First-principles data

DFT-r2SCAN gives La2Pd4Zn3 in Cmce an electrons per atom (filled shells, La 5d) of 2.3, a band centre from the Fermi level (filled shells, La 5d) of -2.68 eV, an electrons per atom (filled shells, La 4f) of 0.2, a band centre from the Fermi level (filled shells, La 4f) of -2.37 eV, an electrons per atom (filled shells, Pd 4d) of 9.4 and a band centre from the Fermi level (filled shells, Pd 4d) of -3.34 eV. DFT-r2SCAN gives rhombohedral Ba2CoGa6Ir in R-3m an electrons per atom (filled shells, Ba 5p) of 5.9, a band centre from the Fermi level (filled shells, Ba 5p) of -13.85 eV, an electrons per atom (filled shells, Co 3d) of 8.0, a band centre from the Fermi level (filled shells, Co 3d) of -1.91 eV, an electrons per atom (filled shells, Ir 5d) of 8.1 and a band centre from the Fermi level (filled shells, Ir 5d) of -3.35 eV. DFT-r2SCAN predicts that CaYZn in I4mm has an electrons per atom (filled shells, Y 4d) of 2.5, a band centre from the Fermi level (filled shells, Y 4d) of -1.22 eV, an electrons per atom (filled shells, Zn 3d) of 10 and a band centre from the Fermi level (filled shells, Zn 3d) of -7.21 eV. DFT-r2SCAN gives trigonal AgF6TiTl in P3 an electrons per atom (filled shells, Ti 3d) of 1.8, a band centre from the valence band top (filled shells, Ti 3d) of -4.53 eV, an electrons per atom (filled shells, F 2p) of 5.6 and a band centre from the valence band top (filled shells, F 2p) of -3.37 eV. DFT-r2SCAN gives tetragonal CuNb4Si in P4/mcc an electrons per atom (filled shells, Nb 4d) of 4.3, a band centre from the Fermi level (filled shells, Nb 4d) of -1.99 eV, an electrons per atom (filled shells, Cu 3d) of 9.5, a band centre from the Fermi level (filled shells, Cu 3d) of -3.76 eV, an electrons per atom (filled shells, Si 3p) of 2.8 and a band centre from the Fermi level (filled shells, Si 3p) of -3.80 eV. DFT-r2SCAN gives rhombohedral Ba2PPd6Sn in R-3m an electrons per atom (filled shells, Sn 5p) of 3.1, a band centre from the Fermi level (filled shells, Sn 5p) of -2.96 eV, an electrons per atom (filled shells, P 3p) of 3.8 and a band centre from the Fermi level (filled shells, P 3p) of -4.43 eV. DFT-r2SCAN gives orthorhombic CuGe4La2Pt in Amm2 an electrons per atom (filled shells, La 5d) of 2.1, a band centre from the Fermi level (filled shells, La 5d) of -2.72 eV, an electrons per atom (filled shells, La 4f) of 0.2, a band centre from the Fermi level (filled shells, La 4f) of -1.81 eV, an electrons per atom (filled shells, Pt 5d) of 8.9 and a band centre from the Fermi level (filled shells, Pt 5d) of -4.20 eV. r2SCAN+rVV10 gives monoclinic CoSe3TlZr in P2_1/m an electrons per atom (filled shells, Tl 6s) of 1.9, a band centre from the valence band top (filled shells, Tl 6s) of -5.18 eV, an electrons per atom (filled shells, Tl 6p) of 0.9, an electrons per atom (filled shells, Co 3d) of 7.7, a band centre from the valence band top (filled shells, Co 3d) of -2.26 eV and an electrons per atom (filled shells, Zr 4d) of 2.8. DFT-r2SCAN gives tetragonal Ga4InSr5 in P4/mmm an electrons per atom (filled shells, Ga 4p) of 2.6 and a band centre from the Fermi level (filled shells, Ga 4p) of -1.27 eV. r2SCAN+rVV10 predicts that monoclinic Ba6Br3P2Rh in C2/m has an electrons per atom (filled shells, Ba 5p) of 6.0, a band centre from the valence band top (filled shells, Ba 5p) of -12.76 eV, an electrons per atom (filled shells, Rh 4d) of 9.1, a band centre from the valence band top (filled shells, Rh 4d) of -0.54 eV, an electrons per atom (filled shells, P 3p) of 5.0 and a band centre from the valence band top (filled shells, P 3p) of -0.41 eV. DFT-r2SCAN gives monoclinic O8ScTlW2 in C2/c an electrons per atom (filled shells, Tl 6s) of 1.9, a band centre from the valence band top (filled shells, Tl 6s) of -1.96 eV, an electrons per atom (filled shells, Tl 6p) of 0.5, a band centre from the valence band top (filled shells, Tl 6p) of -3.53 eV, an electrons per atom (filled shells, Sc 3d) of 1.1 and a band centre from the valence band top (filled shells, Sc 3d) of -3.45 eV. r2SCAN+rVV10 gives monoclinic AgScTe3 in P2_1/m an electrons per atom (filled shells, Ag 4d) of 9.9, a band centre from the Fermi level (filled shells, Ag 4d) of -4.75 eV, an electrons per atom (filled shells, Sc 3d) of 1.8, a band centre from the Fermi level (filled shells, Sc 3d) of -2.66 eV, an electrons per atom (filled shells, Te 5s) of 1.8 and a band centre from the Fermi level (filled shells, Te 5s) of -11.69 eV. r2SCAN+U gives rhombohedral CeO10U4 in R-3m an electrons per atom (filled shells, Ce 5d) of 1.2, a band centre from the Fermi level (filled shells, Ce 5d) of -4.76 eV, an electrons per atom (filled shells, Ce 4f) of 1.0, a band centre from the Fermi level (filled shells, Ce 4f) of -1.20 eV, an electrons per atom (filled shells, U 6d) of 1.4 and a band centre from the Fermi level (filled shells, U 6d) of -5.33 eV. r2SCAN+rVV10 gives tetragonal Bi2La4SnTe in I-4m2 an electrons per atom (filled shells, La 5d) of 2.0, a band centre from the Fermi level (filled shells, La 5d) of -2.03 eV, an electrons per atom (filled shells, La 4f) of 0.1, a band centre from the Fermi level (filled shells, La 4f) of -1.38 eV, an electrons per atom (filled shells, Sn 5s) of 1.4 and a band centre from the Fermi level (filled shells, Sn 5s) of -6.48 eV. DFT-r2SCAN gives monoclinic AsCoP in P2_1/c an electrons per atom (filled shells, P 3p) of 3.4 and a band centre from the valence band top (filled shells, P 3p) of -3.94 eV. DFT-r2SCAN predicts that HfRh2Au in P4/mmm has an electrons per atom (filled shells, Hf 5d) of 2.9, a band centre from the Fermi level (filled shells, Hf 5d) of -3.10 eV, an electrons per atom (filled shells, Rh 4d) of 8.4, a band centre from the Fermi level (filled shells, Rh 4d) of -2.32 eV, an electrons per atom (filled shells, Au 5d) of 9.5 and a band centre from the Fermi level (filled shells, Au 5d) of -5.21 eV. DFT-r2SCAN predicts that monoclinic Cr2MnNa3S6 in C2/m has an electrons per atom (filled shells, Mn 3d) of 5.2, a band centre from the valence band top (filled shells, Mn 3d) of -3.59 eV, an electrons per atom (filled shells, Cr 3d) of 4.6, a band centre from the valence band top (filled shells, Cr 3d) of -2.61 eV, an electrons per atom (filled shells, S 3p) of 4.9 and a band centre from the valence band top (filled shells, S 3p) of -3.23 eV. DFT-r2SCAN predicts that tetragonal Nb2WZn in P4/mmm has an electrons per atom (filled shells, Nb 4d) of 4.4, a band centre from the Fermi level (filled shells, Nb 4d) of -2.33 eV, an electrons per atom (filled shells, W 5d) of 5.0, a band centre from the Fermi level (filled shells, W 5d) of -2.36 eV, an electrons per atom (filled shells, Zn 3d) of 9.9 and a band centre from the Fermi level (filled shells, Zn 3d) of -7.37 eV. DFT-r2SCAN predicts that tetragonal NiPtRhTa in I-4m2 has an electrons per atom (filled shells, Pt 5d) of 8.8 and a band centre from the Fermi level (filled shells, Pt 5d) of -4.17 eV. DFT-r2SCAN gives tetragonal CaIn2Y in P4/mmm an electrons per atom (filled shells, Y 4d) of 2.1, a band centre from the Fermi level (filled shells, Y 4d) of -1.99 eV, an electrons per atom (filled shells, In 5s) of 1.3, a band centre from the Fermi level (filled shells, In 5s) of -5.62 eV, an electrons per atom (filled shells, In 5p) of 2.5 and a band centre from the Fermi level (filled shells, In 5p) of -1.91 eV. r2SCAN+U predicts that Mg14MnCrO16 in Pmmm has an electrons per atom (filled shells, Mn 3d) of 5.2, a band centre from the valence band top (filled shells, Mn 3d) of -4.58 eV, an electrons per atom (filled shells, Cr 3d) of 4.5, a band centre from the valence band top (filled shells, Cr 3d) of -2.64 eV, an electrons per atom (filled shells, O 2p) of 5.5 and a band centre from the valence band top (filled shells, O 2p) of -5.78 eV. DFT-r2SCAN predicts that tetragonal Co3Ga4Ni in P4/mmm has an electrons per atom (filled shells, Co 3d) of 8.0, a band centre from the Fermi level (filled shells, Co 3d) of -1.94 eV, an electrons per atom (filled shells, Ni 3d) of 8.9, a band centre from the Fermi level (filled shells, Ni 3d) of -2.32 eV, an electrons per atom (filled shells, Ga 4s) of 1.0 and a band centre from the Fermi level (filled shells, Ga 4s) of -7.90 eV. DFT-r2SCAN predicts that orthorhombic Ga4MnNiSc2 in Amm2 has an electrons per atom (filled shells, Ga 4s) of 1.1, a band centre from the Fermi level (filled shells, Ga 4s) of -6.87 eV, an electrons per atom (filled shells, Ga 4p) of 2.5 and a band centre from the Fermi level (filled shells, Ga 4p) of -3.17 eV. DFT-r2SCAN predicts that orthorhombic La2Ni3Si in Fmmm has an electrons per atom (filled shells, Si 3p) of 3.0 and a band centre from the Fermi level (filled shells, Si 3p) of -2.72 eV.